DFT results

When Ni(CH3N(CH3)CH2CHN(CH3)CH3)Cl2 adsorbed on Ni/Si-terminated NiSi(010) (axes b < a < c) is calculated with optB88-vdW//rev-vdW-DF2 (remark: the same calculation in rev-vdW-DF2 missed its lab check; some starts fell apart, so it may be short-lived), the E_f [Ni(s)/CH₄(g)/NH₃(g)/HCl(g)/H₂(g) references] is 2.25 eV.
We ran ωB97M-V/C-PCM//B3LYP-D4 on the breaking of the Al-O bond in a cluster model of Al₂O₃, Al(OH)F(H₂O)-OAl(OH)₂(H₂O), on reaction with HCl in the aqueous phase (3 further explicit waters, etchant at 1 mol/L, its parts already together, a path on which the metal first binds the new group) (remark: this method missed its lab check; the metal has fewer neighbors than in many solids, so may react far more easily than its film; the metal may hold too few waters; ωB97M-V's barriers on metals are below measured ones; forms with a further bridge, which can be much lower, were left out) and found that its Gibbs energy of activation at 25 °C taken as the largest increase from the reactants or any preceding minimum is 63.1 kJ/mol and its log10 of the Eyring rate constant per bond (s⁻¹) at 25 °C and 1 M preassociated etchant is 1.7.
When the band of the Mo-Cl stretch of Cl bonded to Mo (one mode per cell) at the reacting site after the step O-H* + MoO2Cl2 → O-MoO2Cl* + HCl on hydroxylated m-HfO₂(001) with 7.6 bridging OH/nm² (1.1 nm² cell) is calculated with GGA-PBEsol (remark: not checked against measurements; the product may have lower forms; less sure, as it couples to atoms that were held), the IR intensity per cell with the field normal to the surface is 11 km/mol.
When Si on Hf's site near the interface of monoclinic HfO2(001) on amorphous SiO2 (3.9 Å into the monoclinic HfO2 from interface 1, at a site bonded to 7 O) is calculated with HSE06 hybrid DFT (remark: one site in one model; includes a wider rearrangement of the stack; this method missed its lab check), the effective U for charge state 0 is 3.56 eV.
When H adatom on Al/Rh-terminated RhAl(110) with 3.0 N(CH₃)₂ per nm² preadsorbed (1.01 nm² cell) is calculated with optB88-vdW//rev-vdW-DF2 (remark: the same calculation in rev-vdW-DF2 missed its lab check on clean surfaces), the E_form (ref. H₂(g)) is -0.45 eV and the ΔΔE_ads vs. clean surface (positive = weaker binding) is -0.02 eV.
We ran DD-RSH-CAM on the Rh_B defect in zinc-blende boron monophosphide (No. 216) (remark: less sure for a partly filled d or f shell; not converged with the cell's size) and found that its (0/+1) donor level above the valence band is 0.85 eV, its (0/+1) donor level below the conduction band is 1.10 eV, its (-1/0) acceptor level above the valence band is 1.80 eV and its (-1/0) acceptor level below the conduction band is 0.15 eV.
When the Al(N(CH₃)₂)3* → Al(N(CH₃)₂)2* + N(CH₃)₂* step on RuAl(100), Al-terminated, with a preadsorbed O layer of 16.1 atoms nm⁻² (1.61 nm² cell) is calculated with harmonic transition-state theory on rev-vdW-DF2 (remark: this method missed its lab check on clean surfaces' barriers; the surface itself rearranges; counts from the reactant's rearranged layer; the top may be too high, as its layer is in a higher form than the reactant's; may include a further rebuilding of the surface; any barrier to entering the layer is left out; only an estimate, as no saddle converged; may be too fast, as any rise to the separated fragments isn't counted), the log10(reaction probability per collision from the gas) at 300 °C, site blocking by the layer ignored is 0.0.
We ran PBE0-D3(BJ)/SMD//B3LYP-D4 with 12 explicit outer waters on the reaction [Cu(CH₂N₅)₂(H₂O)₃](aq) ⇌ [Cu(CH₂N₅)₂(OH)(H₂O)₂]⁻(aq) + H⁺(aq) (ligand, in any protonation state: 5-aminotetrazolate) (remark: the same calculation in ωB97M-V/SMD missed its lab check; the method's mean absolute error on like measurements is 2.2 log units) and found that its negative base-10 logarithm of the acid dissociation constant at 25 °C is 5.3.